Mg(VO)₂(PO₄)₂ (C2/m), 300 K
functional: r2SCAN+U
phonon frequency below which 50% of the heat is carried: 83 cm^-1
phonon frequency below which 90% of the heat is carried: 229 cm^-1

ZnIn2TeS3 (P1)
functional: r2SCAN and r2SCAN+rVV10
refractive index with the optical electric field at polar angle 69° from the z-axis and azimuthal angle 139° from the x-axis: 2.511
refractive index with the optical electric field at polar angle 51° from the z-axis and azimuthal angle 31° from the x-axis: 2.533
refractive index with the optical electric field at polar angle 47° from the z-axis and azimuthal angle −109° from the x-axis: 2.555

BaGe₂P₂ (P4₂mc), valence-band holes
functional: r2SCAN + SOC
remark: The undoped crystal's own electrons and holes change the coefficient by 10 μV/K or more up to 10¹⁸ per cm³ at 900 K, and the second set's often at heavier doping and lower temperature too. Those values hang on the gap, and on giving electrons and holes the same relaxation time. r2SCAN usually makes a gap too narrow. HSE06 gives these bands a gap of 1.25 eV
Seebeck coefficient at 900 K and a carrier concentration of 1e+18 cm⁻³: 421 μV K⁻¹
Seebeck coefficient at 900 K and a carrier concentration of 1e+19 cm⁻³: 342 μV K⁻¹
Seebeck coefficient at 900 K and a carrier concentration of 1e+20 cm⁻³: 177 μV K⁻¹
Seebeck coefficient at 900 K and a carrier concentration of 1e+21 cm⁻³: 96 μV K⁻¹

Cu₂ZnSnSe₃S (P1)
functional: r2SCAN meta-GGA
V/N: 22 A^3/atom

LiTi₃S₆ (P3̄m1)
functional: r2SCAN+rVV10
remark: without LO-TO splitting
highest Γ-point phonon frequency: 432 cm^-1

rhombohedral KNbO₃
functional: r2SCAN meta-GGA
remark: signs depend on the cell's orientation
ionic contribution to the clamped EO tensor element r33: -27.1 pm/V
ionic contribution to the clamped EO tensor element r51: -25.0 pm/V
ionic contribution to the clamped EO tensor element r13: -14.8 pm/V
ionic contribution to the clamped EO tensor element r22: 10.3 pm/V

cubic HfW₂O₈
functional: r2SCAN meta-GGA
Hf RMS displacement per axis at 298 K: 0.080 Å
W RMS displacement per axis at 298 K: 0.089 Å
O RMS displacement per axis at 298 K: 0.143 Å

PbBi₄Te₇ (P3̄m1), 300 K
functional: r2SCAN+rVV10
50% thermal conductivity accumulation frequency at 100 nm grain size: 32 cm^-1
90% thermal conductivity accumulation frequency at 100 nm grain size: 93 cm^-1

paradamite (Zn₂(AsO₄)(OH))
functional: r2SCAN meta-GGA
average self-force constant of Zn: 160 N/m
average self-force constant of H: 270 N/m
average self-force constant of As: 786 N/m
average self-force constant of O: 292 N/m

AlTi₃N₂ MAX phase
functional: r2SCAN meta-GGA
plasma energy ħω_p along a: 2.9 eV
ħω_p,c: 2.4 eV

MgCd4S5 (I-4)
functional: r2SCAN+rVV10
vibrational free energy at 50 K: 34 meV/atom
vibrational free energy at 100 K: 30 meV/atom
vibrational free energy at 200 K: 9 meV/atom
vibrational free energy at 298 K: -21 meV/atom
vibrational free energy at 600 K: -156 meV/atom
vibrational free energy at 1000 K: -395 meV/atom

CuZn₃InS₅ (P1), electron transport
functional: HSE06 + SOC
maximum power factor per unit relaxation time (PF/τ) at 300 K: 1.8 ×10¹⁰ W/(m K² s)
maximum power factor per unit relaxation time (PF/τ) at 600 K: 4.9 ×10¹⁰ W/(m K² s)
maximum power factor per unit relaxation time (PF/τ) at 900 K: 8.4 ×10¹⁰ W/(m K² s)

SrAl₁₂O₁₉ (P6₃/mmc)
functional: HSE06 hybrid DFT
high-frequency dielectric constant: 3.05
refractive index: 1.75
birefringence Δn: 0.003
R (below Eg): 0.074
high-frequency polarizability α∞: 28.6 Å³ per formula unit
experimental value: refractive index = 1.694 (at 589 nm, least principal value)

WOBr₄ (I4)
functional: r2SCAN meta-GGA
ordinary index of refraction no (E ⊥ c): 2.540
refractive index nc (E ∥ c): 2.312

Ba₂AuAs (Fm3̄m)
functional: r2SCAN+rVV10
minimum Ba–As interatomic distance: 3.43 Å
minimum Ba–Au interatomic distance: 3.43 Å

SrRh₂(SeO₃)₄ (P2/m), valence-band holes
functional: r2SCAN + SOC
Seebeck coefficient at 600 K and a carrier concentration of 1e+18 cm⁻³: 746 μV K⁻¹
Seebeck coefficient at 600 K and a carrier concentration of 1e+19 cm⁻³: 548 μV K⁻¹
Seebeck coefficient at 600 K and a carrier concentration of 1e+20 cm⁻³: 349 μV K⁻¹
Seebeck coefficient at 600 K and a carrier concentration of 1e+21 cm⁻³: 148 μV K⁻¹

GeBr2F10 (P21/c), electrons
functional: r2SCAN + SOC
Seebeck coefficient at 600 K and a carrier concentration of 1e+18 cm⁻³: -686 μV K⁻¹
Seebeck coefficient at 600 K and a carrier concentration of 1e+19 cm⁻³: -488 μV K⁻¹
Seebeck coefficient at 600 K and a carrier concentration of 1e+20 cm⁻³: -292 μV K⁻¹
Seebeck coefficient at 600 K and a carrier concentration of 1e+21 cm⁻³: -114 μV K⁻¹

ordered InAs₀.₅P₀.₅ (I4̄2d)
functional: r2SCAN+rVV10
average self-force constant of In: 137 N/m
average self-force constant of As: 157 N/m
average self-force constant of P: 163 N/m

ordered Rb₀.₅Li₀.₅F (C2/c)
functional: r2SCAN meta-GGA
Rb RMS displacement per axis at 0 K: 0.052 Å
Li RMS displacement per axis at 0 K: 0.079 Å
F RMS displacement per axis at 0 K: 0.074 Å

Ba5Ta4O15 (P-3m1)
functional: r2SCAN meta-GGA
O rms vibrational amplitude per axis at 0 K: 5.8 pm
O rms vibrational amplitude per axis at 300 K: 8.7 pm
Ba rms vibrational amplitude per axis at 0 K: 3.6 pm
Ba rms vibrational amplitude per axis at 300 K: 8.0 pm
Ta rms vibrational amplitude per axis at 0 K: 2.7 pm
Ta rms vibrational amplitude per axis at 300 K: 5.7 pm

RuPS (P21/c), holes
functional: r2SCAN + SOC
remark: The undoped crystal's own electrons and holes change the coefficient by 10 μV/K or more up to 10¹⁸ per cm³ at 600 K and up to 10¹⁹ at 900 K, and the second set's often at heavier doping and lower temperature too. Those values hang on the gap, and on giving electrons and holes the same relaxation time. r2SCAN usually makes a gap too narrow. HSE06 gives these bands a gap of 1.23 eV
Seebeck coefficient at 900 K and a carrier concentration of 1e+18 cm⁻³: 131 μV K⁻¹
Seebeck coefficient at 900 K and a carrier concentration of 1e+19 cm⁻³: 376 μV K⁻¹
Seebeck coefficient at 900 K and a carrier concentration of 1e+20 cm⁻³: 340 μV K⁻¹
Seebeck coefficient at 900 K and a carrier concentration of 1e+21 cm⁻³: 174 μV K⁻¹

MnVSbO₆ (Pbcn), 600 K
functional: r2SCAN+U
50% thermal conductivity accumulation frequency at 100 nm grain size: 89 cm^-1
90% thermal conductivity accumulation frequency at 100 nm grain size: 282 cm^-1

Ba2ErNbO6 (Fm-3m)
functional: r2SCAN meta-GGA
remark: has imaginary modes
high-frequency dielectric constant: 4.44
refractive index: 2.11
birefringence Δn: 0.000
R (below Eg): 0.127
high-frequency polarizability α∞: 19.0 Å³ per formula unit
wavenumber of the highest-lying longitudinal polar phonon: 701 cm^-1

LaYSe3 (Pnma), at 300 K
functional: r2SCAN+rVV10
lattice thermal conductivity κL of an individual 100 nm crystallite along the a axis: 1.6 W/(m K)
lattice thermal conductivity κL of an individual 100 nm crystallite along the b axis: 2.6 W/(m K)
lattice contribution to the thermal conductivity along c within one grain of size 100 nm: 1.2 W/(m K)

Ag₂BeSiSe₄ (I4̄)
functional: r2SCAN meta-GGA
most intense Raman peak: 223 cm^-1
percent area of the most intense Raman band: 42
Raman scattering efficiency S of the strongest mode: 2200 ×10⁻⁹ per cm per sr
spectrally integrated Raman efficiency (all bands): 5100 ×10⁻⁹ per cm per sr
average ion-clamped dielectric constant: 6.87

olivine-type Mn₂SiS₄ (Pnma)
functional: r2SCAN meta-GGA
Mn phonon band center: 135 cm^-1
Si phonon band center: 385 cm^-1
S phonon band center: 250 cm^-1

BiScS₃ (R3c), 300 K
functional: r2SCAN meta-GGA
median heat-carrier MFP: 53 nm
median speed of heat-carrying phonons: 1.9 km s⁻¹
median lifetime of heat-carrying phonons: 22 ps

MgIr₂O₆ (P4₂/mnm)
functional: r2SCAN meta-GGA
Mg RMS displacement per axis at 298 K: 0.065 Å
Ir RMS displacement per axis at 298 K: 0.047 Å
O RMS displacement per axis at 298 K: 0.068 Å

BaMo2TeO9 (P21), electrons
functional: r2SCAN + SOC
remark: The electrons are so heavy that they may hop rather than move in bands, which the calculation assumes
maximum power factor per unit relaxation time (PF/τ) at 300 K: 10 ×10¹⁰ W/(m K² s)
maximum power factor per unit relaxation time (PF/τ) at 600 K: 9.7 ×10¹⁰ W/(m K² s)
maximum power factor per unit relaxation time (PF/τ) at 900 K: 8.0 ×10¹⁰ W/(m K² s)

C4H6ClCuN10 (P2/c)
functional: r2SCAN + SOC
remark: The undoped crystal's own electrons and holes change the coefficient by 10 μV/K or more up to 10¹⁸ per cm³ at 300 K, up to 10²⁰ at 600 K and up to 10²⁰ at 900 K, and the second set's often at heavier doping and lower temperature too. Those values hang on the gap, and on giving electrons and holes the same relaxation time. r2SCAN usually makes a gap too narrow. HSE06 gives these bands a gap of 1.34 eV; The holes are so heavy that they may hop rather than move in bands, which the calculation assumes
relaxation-time-normalized electrical conductivity of the undoped crystal at 300 K: 0.0010 ×10¹⁸ per Ω m s
relaxation-time-normalized electrical conductivity of the undoped crystal at 600 K: 0.12 ×10¹⁸ per Ω m s
relaxation-time-normalized electrical conductivity of the undoped crystal at 900 K: 0.55 ×10¹⁸ per Ω m s

ordered Hf₀.₅Zr₀.₅Se₀.₅S₂.₅ (Pm), valence-band holes
functional: HSE06 + SOC
maximum power factor per unit relaxation time (PF/τ) at 300 K: 14 ×10¹⁰ W/(m K² s)
maximum power factor per unit relaxation time (PF/τ) at 600 K: 27 ×10¹⁰ W/(m K² s)
maximum power factor per unit relaxation time (PF/τ) at 900 K: 39 ×10¹⁰ W/(m K² s)

NdTaO4 (C2/c), at 300 K
functional: r2SCAN meta-GGA
lattice thermal conductivity κL of an individual 100 nm crystallite along the a axis: 3.7 W/(m K)
lattice thermal conductivity κL of an individual 100 nm crystallite along the b axis: 2.6 W/(m K)
lattice contribution to the thermal conductivity along c within one grain of size 100 nm: 3.9 W/(m K)